LDA gives a two-dimensional crystal of BiSbSe2Te (bilayer, 0° twist, Se atop Se) an electron affinity (EA) of 4.84 eV.
PBE predicts that a two-dimensional crystal of SrPbPI (remark: doubtful) has an electron affinity (EA) of 4.99 eV.